Computed values

Compound & Symmetry & Method & Result \\
\hline
FeV2SbO8 & Cmmm & r2SCAN+U & magnetic moment 0.00 μB per atom \\
NbRhPd2 & P4/mmm & r2SCAN & formation energy -0.44 eV per atom \\
SiPS2 & P2/m & r2SCAN+rVV10 & calculated least direct gap 1.45 eV \\
Re2Y & R-3m, No. 166 & r2SCAN & density 13.73 g/cm³; energy above competing phases 8 meV/atom; cohesive energy 6.62 eV/atom; states at Fermi level 0.66 per eV per atom \\